Relaxed structures from a DFT study of these cases:
- perovskite BaTiO3 with 1 La for Ba and 1 Ga for Ti in 8 formula units; one quasi-random cell, stress-free
- perovskite LaGaO3; stress-free

They can include metastable forms, forms that only their symmetry keeps from distorting, and reference structures, such as a clean host or a free molecule. Many lattices were held, and may come from another functional. Learned potentials proposed many of the starting structures, and made any amorphous part.

A crystal, started in the perovskite structure (Ba7GaLaTi7O24), loosely relaxed in PBEsol with the lattice free:
{"group": "Cm", "cell": {"a": 11.223, "b": 11.203, "c": 7.954, "beta": 90.03}, "sites": [["Ba", "2a", 0.0034, 0.5, 0.4966], ["Ba", "2a", 0.0079, 0, 0.4954], ["Ba", "2a", 0.0084, 0, 0.9943], ["Ba", "4b", 0.2559, 0.2482, 0.994], ["Ba", "4b", 0.256, 0.2475, 0.4969], ["Ga", "2a", 0.2544, 0, 0.7471], ["La", "2a", 0.0031, 0.5, 0.9811], ["O", "2a", 0.2441, 0.5, 0.0033], ["O", "2a", 0.2506, 0.5, 0.5044], ["O", "2a", 0.2539, 0, 0.493], ["O", "2a", 0.2596, 0, 0.0032], ["O", "4b", 0.0026, 0.2514, 0.5023], ["O", "4b", 0.0028, 0.2562, 0.0028], ["O", "4b", 0.1232, 0.377, 0.2464], ["O", "4b", 0.1241, 0.3787, 0.7592], ["O", "4b", 0.1259, 0.1274, 0.2469], ["O", "4b", 0.1262, 0.1285, 0.7502], ["O", "4b", 0.3745, 0.3758, 0.2484], ["O", "4b", 0.3757, 0.3756, 0.752], ["O", "4b", 0.3792, 0.1228, 0.2448], ["O", "4b", 0.3848, 0.1227, 0.7586], ["Ti", "2a", 0.259, 0.5, 0.7396], ["Ti", "2a", 0.2599, 0.5, 0.2388], ["Ti", "2a", 0.2615, 0, 0.2464], ["Ti", "4b", 0.0072, 0.2516, 0.74], ["Ti", "4b", 0.0106, 0.2521, 0.2392]]}

A crystal, started in the perovskite structure (Ba7GaLaTi7O24), relaxed in PBEsol with the lattice free:
{"group": "R3m", "cell": {"a": 11.218, "c": 13.78}, "sites": [["Ba", "3a", 0, 0, 0.5017], ["Ba", "9b", 0.0024, 0.5012, 0.0022], ["Ba", "9b", 0.1675, 0.335, 0.837], ["Ga", "3a", 0, 0, 0.2519], ["La", "3a", 0, 0, 0.0138], ["O", "9b", 0.0815, 0.1629, 0.1591], ["O", "9b", 0.0852, 0.1704, 0.6647], ["O", "9b", 0.163, 0.0815, 0.8326], ["O", "9b", 0.1714, 0.0857, 0.3345], ["O", "18c", 0.0815, 0.4133, 0.1658], ["O", "18c", 0.0919, 0.4238, 0.6646], ["Ti", "3a", 0, 0, 0.7601], ["Ti", "9b", 0.167, 0.334, 0.5913], ["Ti", "9b", 0.1692, 0.3384, 0.0885]]}

A crystal, started in the perovskite structure (Ba7GaLaTi7O24), relaxed in r2SCAN+rVV10 with the lattice free:
{"group": "R3m", "cell": {"a": 11.255, "c": 13.821}, "sites": [["Ba", "3a", 0, 0, 0.5014], ["Ba", "9b", 0.0027, 0.5013, 0.002], ["Ba", "9b", 0.1677, 0.3353, 0.8369], ["Ga", "3a", 0, 0, 0.2518], ["La", "3a", 0, 0, 0.0129], ["O", "9b", 0.0815, 0.163, 0.1594], ["O", "9b", 0.0854, 0.1708, 0.6647], ["O", "9b", 0.1624, 0.0812, 0.833], ["O", "9b", 0.1711, 0.0855, 0.3345], ["O", "18c", 0.0819, 0.4133, 0.1656], ["O", "18c", 0.0919, 0.4234, 0.6645], ["Ti", "3a", 0, 0, 0.7604], ["Ti", "9b", 0.1669, 0.3339, 0.5916], ["Ti", "9b", 0.1694, 0.3387, 0.0887]]}

A crystal, started in the perovskite structure (Ba7GaLaTi7O24), relaxed in LDA with the lattice free:
{"group": "R3m", "cell": {"a": 11.111, "c": 13.631}, "sites": [["Ba", "3a", 0, 0, 0.5009], ["Ba", "9b", 0.0024, 0.5012, 0.0015], ["Ba", "9b", 0.1676, 0.3351, 0.8362], ["Ga", "3a", 0, 0, 0.2515], ["La", "3a", 0, 0, 0.0105], ["O", "9b", 0.0816, 0.1632, 0.16], ["O", "9b", 0.0846, 0.1693, 0.666], ["O", "9b", 0.1629, 0.0815, 0.8344], ["O", "9b", 0.1711, 0.0855, 0.3348], ["O", "18c", 0.0812, 0.414, 0.1667], ["O", "18c", 0.0914, 0.4238, 0.6655], ["Ti", "3a", 0, 0, 0.7578], ["Ti", "9b", 0.0002, 0.5001, 0.2555], ["Ti", "9b", 0.1682, 0.3363, 0.0867]]}
